## Co₂NiCu (100) surface (space group I-4m2), film thickness 7.0 Å
HSE results
remark: doubtful: it includes the strain energy of another functional's geometry
surface energy: 1.66 J/m2

## scheelite-type RbO₄I (001) surface, film thickness 9.7 Å
r²SCAN results
surface energy: 0.18 J/m2

## PbN3Br (space group Pnma), (010) surface, 4.2 Å film
r²SCAN results
surface energy: 0.12 J/m2

## Ti3PdAl2 (space group Cmmm), (100) surface, 7.6 Å film
EAM (force field) results
surface energy: 1.23 J/m2

## Zr2IrP (space group P21/m), (001) surface, 14.1 Å film
r²SCAN results
surface energy: 1.86 J/m2

## Hf₂ZnC (11-20) surface (space group R-3m), film thickness 8.1 Å
HSE results
remark: doubtful: it includes the strain energy of another functional's geometry
surface energy: 2.44 J/m2

## Ba₂PtCu (11-20) surface (space group R3m), film thickness 8.9 Å
DFT-LDA results
remark: doubtful: it includes the strain energy of another functional's geometry
surface energy: 0.64 J/m2

## NiAgF2 (space group R-3m), (11-20) surface, 5.8 Å film
r²SCAN results
surface energy: 0.80 J/m2

## ScPd₄As₂ (001) surface (space group P4₂/mnm), film thickness 4.0 Å
PET-OMAD-S (machine-learned potential) results
surface energy: 1.17 J/m2

## AgPbSeF (101) surface (space group P4/nmm), film thickness 11.2 Å
r²SCAN results
surface energy: 0.49 J/m2

## L21 ZrCo₂Al (110) surface, film thickness 4.2 Å
HSE results
remark: doubtful: it includes the strain energy of another functional's geometry
surface energy: 2.03 J/m2

## Sn₂NiF₆ (10-10) surface (space group P-3), film thickness 20.3 Å
SevenNet-0 (machine-learned potential) results
surface energy: 0.14 J/m2

## Pd₂TeSe₆ (0001) surface (space group P-31m), film thickness 9.7 Å
PET-MAD-S 1.6 (machine-learned potential) results
surface energy: 0.04 J/m2

## Ru₃Ir₂NiAl₂ (110) surface (space group P4/mmm), film thickness 3.9 Å
SevenNet-0 (machine-learned potential) results
surface energy: 2.06 J/m2

## Ca6Zn5Sn (space group Immm), (001) surface, 7.7 Å film
r2SCAN+D3(BJ) results
surface energy: 0.92 J/m2

## TiCoNiZn (100) surface (space group I-4m2), film thickness 3.8 Å
vdW-DF-C09 results
remark: doubtful: it includes the strain energy of another functional's geometry
surface energy: 2.78 J/m2